## InGaO3 (P61, hexagonal)
TASK results
computed energy band gap: 3.76 eV
measured: InGaO3 (β-Ga2O3 type, C2/m): band gap 3.3 eV (approximate)

## MoSi2-type Ti2Pd (I4/mmm), Al substituting for Ti, 1 in 18
SG4 results
near-Fermi-level density of states (DOS, window half-width ≈ 0.4 eV): 0.827 states/eV per atom

## CoPt2Pd (R-3m, rhombohedral), (11-20) face, 6.8 Å slab
HSE06 hybrid DFT results
E_vac − EF: 4.75 eV

## Zr4PtCu (I422), (100) surface, 10.0 Å film
DFT (PBEsol) results
E_vac − EF: 3.37 eV

## ScFe2Al4 (I4/mmm, tetragonal), Ge on the Al site, 1-in-16 replacement
PBEsol+DMFT results
largest local d moment surviving at long times in the paramagnet: 1.262 Bohr magnetons
largest instantaneous d-shell magnetic moment: 2.062 Bohr magnetons

## CrV2MoO6 (R3), In substituting for Mo, 1 in 4
r2SCAN+rVV10 results
remark: not the ground state; doubtful
total magnetic moment per cell: 19 Bohr magnetons
highest spin moment of any atom: 2.496 Bohr magnetons

## In6ReO12 (R-3, rhombohedral)
revM06 results
computed gap between the highest occupied and lowest unoccupied levels: 3.285 eV
highest spin moment of any atom: 0.895 Bohr magnetons

## Mo2Co3Si4 (Imm2), (010) surface, 17.3 Å film
SevenNet-l3i5 (machine-learned potential) results
surface energy per unit area: 2.07 J/m2

## Rb2PdO2 (Cmc21), Cs substituting for Rb (4-fold site), 1 in 12
HSE06 hybrid DFT results
substitution energy: 0.27 eV

## LaCoPdSb2 (P4/nmm, tetragonal), (110) face, 6.8 Å slab
r2SCAN+rVV10 results
surface energy per unit area: 1.25 J/m2

## Ca2Cu4ZnGe3 (P-4m2), Ga substituting for Zn, 1 in 4
vdW-DF2 results
near-Fermi-level density of states (DOS, window half-width ≈ 0.4 eV): 0.399 states/eV per atom

## Hf3TiS5Se3 (Cm)
PET-MAD-S 1.6+D3(BJ) (machine-learned potential) results
remark: without LO-TO splitting
ω_max(Γ): 324 cm^-1

## SrZnOTe (Cmc21, orthorhombic), (100) face, 10.6 Å slab
r2SCAN+rVV10 results
computed energy band gap: 2.47 eV

## InAs (P42/mnm), (001) surface, 6.5 Å film
HSE06 hybrid DFT results
CBM depth below vacuum: 4.44 eV
measured: InAs (phase not stated): electron affinity 4.9 eV (vacuum-cleaved surface)

## Pd2Zn5 (P4/mbm, tetragonal), (100) face, 13.1 Å slab
HSE06 hybrid DFT results
remark: doubtful: it includes the strain energy of another functional's geometry
surface energy per unit area: 1.20 J/m2

## TaMo2S6 (Cm, monoclinic), free-standing 2D crystal, layer number N = 1
vdW-DF3-opt2 results
computed energy band gap: 0.00 eV